hexagonal Laves phase Ir2Mg was studied in r2SCAN, where its mass density equals 14.00 g cm⁻³, its decomposition energy (negative if stable) equals 16 meV per atom, its E_coh equals 5.64 eV/atom and its electronic density of states at the Fermi level N(EF) equals 0.73 per eV per atom.